Calculated properties

Formula; Symmetry; System; Functional; Result
YGaN2; R-3m; -; PET-OMat-S (machine-learned potential); "elastic constant C11 286.2 GPa; elastic constant C12 134.1 GPa; elastic constant C13 87.23 GPa; elastic constant C33 316.9 GPa; elastic constant C44 51.29 GPa"
B2 NiAl; Pm-3m; -1% (110) biaxial strain; DFT (PBEsol); "electronic density of states near the Fermi level (within about 0.2 eV) 0.408 states/eV per atom; average v_F 7.076 10⁵ m/s; strain-induced change in total energy 2.870 meV/atom; mean in-plane normal stress in the tension-positive convention -3.893 GPa"